Calculated properties

Within RPBE//rev-vdW-DF2, the reaction RhO(acac)* → RhO* + acac* on Rh(111) (acac: acetylacetonate) (remark: this method puts whole depositions too far uphill) is found to have a reaction energy with each species adsorbed separately of 0.99 eV.

Within PBEsol, the gold impurity atom on the (0001) facet of hexagonal Ru in P63/mmc (close-packed A step with fourfold microfacet, stepped (01-19) without reconstruction (A and B steps alternate, average terrace width 10.5 Å), substitutional Au_Ru in the step-edge row, 8.1 Å of step per Au) (remark: converged only to about 0.04 eV) is found to have a change in work function (Φ − Φ_clean) of 0.07 eV.

Within LC-ωPBE, oxygen vacancy near the a-SiO2/a-InGaZnO4 interface (model 2) (1.8 Å into the amorphous SiO2 from interface 1, total charge 0, reaction: Si-Si + a free H atom → Si• + H-Si, or a bridge of H) (remark: one path at one site in one model; may include a change elsewhere in the stack; not checked against measurements) is found to have a forward barrier height of 0.07 eV, a reverse energy barrier of 2.65 eV and a ΔE = E_final − E_initial of -2.58 eV.

the gas-phase protolysis Al(CH3CH(CH3)O)(CH3)2 + HCOOH → Al(HCOO)(CH3)2 + CH3CH(CH3)OH was studied in ωB97X-D3(BJ), where its internuclear separation of the reacting Al–O bond in the first reactant equals 1.70 Å, its Mayer bond order of the first reactant's reacting aluminum–oxygen bond equals 1.14, its Al Hirshfeld charge (first reactant) equals 0.61 e, its second reactant's reacting H–O bond length equals 0.97 Å and its MBO of the reacting H–O bond in reactant 2 equals 0.95.